Simulation summary

compound; case; method; remark; result
clean (100)-oriented TiN surface; "bis(ethylcyclopentadienyl)ruthenium adsorbed on a full inhibitor layer of butanethiol (bound by BuSH → C4H9S* + ½ H2; 5.6 per nm²), less one molecule per cell,, 1.78 nm² cell"; optB88-vdW//r²SCAN+rVV10; "not checked against measurements; the reference layer relaxed to a lower form"; adsorption energy for molecular (undissociated) adsorption, negative if favorable -0.84 eV
InBr2⁺ + Br + 2e⁻ channel in electron ionization of gaseous InBr3; -; r²SCAN-D4//ωB97X-D3(BJ); not checked against measurements; thermochemical threshold Eth(0 K) 11.05 eV
wurtzite AlN co-doped with Zn (25% of cation sites) and Mo (8.33% of cation sites); stress-free, one quasi-random Al32Zn12Mo4N48 cell; DFT-r2SCAN; the same calculation in HSE06 missed its lab check; calculated bandgap energy (counting any defect levels) 0.06 eV
Mo(110) with adsorbed C2H4; -; RPBE//rev-vdW-DF2; the same calculation in rev-vdW-DF2 missed its lab check on binding energies; "harmonic Gibbs free energy of adsorption at 10 Pa and 200 °C 0.24 eV; harmonic Gibbs free energy of adsorption at 10 Pa and 300 °C 0.50 eV; harmonic Gibbs free energy of adsorption at 10 Pa and 400 °C 0.75 eV"
gas-phase reaction [Y(NMe2)3]2 → 2 Y(NMe2)3; -; a collision-limit estimate on r²SCAN-D4//PBE0-D3(BJ); not checked against measurements; "log10 of the upper limit to the high-pressure-limit rate constant (s⁻¹) at 200 °C -7.0; log10 of the upper limit to the high-pressure-limit rate constant (s⁻¹) at 300 °C -2.4; log10 of the upper limit to the high-pressure-limit rate constant (s⁻¹) at 400 °C 0.9"
a-SiO2 with an OH site density of 4.1 sites/nm²; "reaction O-[C3H9Si]* + ZnEt2 → O-ZnEt* + [C3H9Si]Et (ZnEt2 = diethylzinc) at a full inhibitor layer of (dimethylamino)trimethylsilane (bound by SiMe3(NMe2) + H* → SiC3H9* + C2H7N; 2.8 per nm²), less one molecule per cell,, 1.45 nm² cell"; rev-vdW-DF2//r²SCAN+rVV10; "not checked against measurements; one patch of a glass that a learned potential made; the slab has a lower form"; "transition-state energy relative to the separated reactants 1.75 eV; Ea from the adsorbed state 2.37 eV; energy of the adsorbed products relative to the separated reactants -0.29 eV; overall reaction energy, separated reactants to separated products 0.21 eV"
electron-attachment-induced cleavage of vapor-phase PH2I into neutral PHI and the atomic hydrogen anion; -; CCSD(T)//ωB97X-D3(BJ); not checked against measurements; thermochemical threshold Eth(0 K) 2.53 eV
amorphous InGaZnO4; "O atom (bonded to 2 In and 1 Ga; 2.58 Å from the defect) at an O vacancy holding one H (charge -1; as H on metal; the missing O was bonded to 1 In and 3 Zn; nearest metals In at 1.4 Å, Zn at 2.2 Å, Zn at 2.4 Å, Zn at 3.0 Å and In at 3.2 Å)"; DFT-r2SCAN; "not checked against measurements; a learned potential made the glass; metals trap two of the electrons, and in HSE06 such forms are almost never as stable as charge +1; includes a lasting rearrangement of the glass; without the cell's charged background, about 0.2 eV higher per unit of positive charge; with the core hole its sign may differ"; "initial-state contribution to the O 1s binding energy shift from the average over O atoms in the defect-free film 0.16 eV; defect-induced initial-state shift in the O 1s binding energy of the same atom 0.46 eV"
O monovacancy close to the am-Al2O3/beta-Ga2O3(-201) heterointerface; 0.8 Å into the β-Ga2O3 from interface 2, at a site bonded to 3 Ga; TASK; "one site in one model; a metastable level in HSE06; includes a wider rearrangement of the stack; the same calculation in HSE06 missed its lab check"; (+2/+1) CTL referenced to the VBM of β-Ga2O3 2.68 eV
the reaction CH3NC(CH3)NC* + O* → CH2NC(CH3)NC* + OH* on Ir(111); -; RPBE//rev-vdW-DF2; -; activation energy Ea (reference: reactants adsorbed separately) 1.37 eV
a-HfO2 with an OH site density of 6.7 sites/nm²; "reaction C3H7O* → C3H6 + O* + H* at a full inhibitor layer of isopropanol (bound by iPrOH + OH* → C3H7O* + H2O; 5.0 per nm²), 1.19 nm² cell"; r²SCAN+rVV10; one patch of a glass that a learned potential made; atoms-in-molecules (AIM) charge of the reacting H atom at the transition state 0.41 e
gadolinium-doped Al0.67Sc0.33N, rocksalt phase, doping level 16.7% of cation sites; stress-free, one quasi-random Al24Sc16Gd8N48 cell; HSE06 on r²SCAN+rVV10 geometries; the same calculation in r2SCAN+rVV10 missed its lab check; ΔE relative to wurtzite 160.6 meV per formula unit